According to GGA-PBEsol, an F atom in an interstitial site at the Σ11 (113) symmetric tilt grain boundary with tilt axis [1-10] in fluorite CoSi2 (areal solute density 1/0.94 nm⁻²) (remark: not checked against measurements; it's nearly two separate defects in one place; on the faces it's nearly two separate defects; the fracture surfaces are metastable) has a Rice-Wang strengthening energy per solute atom (positive = strengthening, negative = embrittling), solute left at its as-cleaved site of -1.28 eV.